Calculated properties

interstitial hydrogen in amorphous Ga2O3, avg. over sites; HISS + transition-state theory with r2SCAN prefactors (remark: a learned potential made the glass; not checked against measurements); log10 of the lowest-barrier hop's rate per second (charge +1, the proton moves to another O, at 100 °C): 4.1; log10 of the lowest-barrier hop's rate per second (charge +1, the proton moves to another O, at 250 °C): 6.6; log10 of the lowest-barrier hop's rate per second (charge +1, the proton moves to another O, at 400 °C): 8.0
hydrogen interstitial (H_i) in amorphous In-Ga oxide with In:Ga = 1:5, avg. over sites; HSE06 (relaxed in HSE06) + transition-state theory with r2SCAN prefactors (remark: a learned potential made the glass; not checked against measurements); log10 of the lowest-barrier hop's rate per second (charge +1, the proton moves to another O, at 100 °C): 3.0; log10 of the lowest-barrier hop's rate per second (charge +1, the proton moves to another O, at 250 °C): 5.9; log10 of the lowest-barrier hop's rate per second (charge +1, the proton moves to another O, at 400 °C): 7.5
interstitially incorporated H2 molecule in amorphous indium-gallium oxide (In:Ga molar ratio of 1:2), mean over sites next to voids; HISS + transition-state theory with r2SCAN prefactors (remark: a learned potential made the glass; not checked against measurements); log10 of the lowest-barrier hop's rate per second (charge 0, from H2 to one H on metal and a hydroxyl, at 100 °C): 2.0; log10 of the lowest-barrier hop's rate per second (charge 0, from H2 to one H on metal and a hydroxyl, at 250 °C): 4.9; log10 of the lowest-barrier hop's rate per second (charge 0, from H2 to one H on metal and a hydroxyl, at 400 °C): 6.5
interstitial H in amorphous In-Ga-Zn oxide (In:Ga:Zn = 4:1:1), mean over sites; r2SCAN + transition-state theory (remark: a learned potential made the glass; not checked against measurements); log10 of the lowest-barrier hop's rate per second (charge +1, the proton moves to another O, at 100 °C): 6.8; log10 of the lowest-barrier hop's rate per second (charge +1, the proton moves to another O, at 250 °C): 8.6; log10 of the lowest-barrier hop's rate per second (charge +1, the proton moves to another O, at 400 °C): 9.6
interstitial H in amorphous InGaZnO4 (cooling rate of 3 × 10¹² K/s), avg. over sites; HISS + transition-state theory with r2SCAN prefactors (remark: a learned potential made the glass; not checked against measurements); log10 of the lowest-barrier hop's rate per second (charge +1, the proton moves to another O, at 100 °C): 4.3; log10 of the lowest-barrier hop's rate per second (charge +1, the proton moves to another O, at 250 °C): 6.8; log10 of the lowest-barrier hop's rate per second (charge +1, the proton moves to another O, at 400 °C): 8.0
O vacancy that has trapped two H in amorphous In–Ga–Zn oxide of composition In:Ga:Zn = 3:1:1, avg. over sites; HSE06 (relaxed in HSE06) + transition-state theory with r2SCAN prefactors (remark: a learned potential made the glass; not checked against measurements; a larger cell would probably lower r2SCAN's barrier at most sites); log10 of the lowest-barrier hop's rate per second (charge 0, from two H on metals to H2, at 100 °C): -1.5; log10 of the lowest-barrier hop's rate per second (charge 0, from two H on metals to H2, at 250 °C): 2.7; log10 of the lowest-barrier hop's rate per second (charge 0, from two H on metals to H2, at 400 °C): 5.1
interstitial H2 molecule in a-InGaZnO of composition In:Ga:Zn = 4:2:3, mean over sites next to voids; HSE06 (relaxed in HSE06) + transition-state theory with r2SCAN prefactors (remark: a learned potential made the glass; not checked against measurements); log10 of the lowest-barrier hop's rate per second (charge 0, H2 moves to another place, at 100 °C): -7.7; log10 of the lowest-barrier hop's rate per second (charge 0, H2 moves to another place, at 250 °C): -1.9; log10 of the lowest-barrier hop's rate per second (charge 0, H2 moves to another place, at 400 °C): 1.3
O vacancy occupied by two H in amorphous In-Zn oxide with In:Zn = 1:5, avg. over sites; HISS + transition-state theory with r2SCAN prefactors (remark: a learned potential made the glass; not checked against measurements; in r2SCAN it would probably ionise first at some sites); log10 of the lowest-barrier hop's rate per second (charge 0, H moves among the metals, at 100 °C): -0.5; log10 of the lowest-barrier hop's rate per second (charge 0, H moves among the metals, at 250 °C): 3.6; log10 of the lowest-barrier hop's rate per second (charge 0, H moves among the metals, at 400 °C): 5.8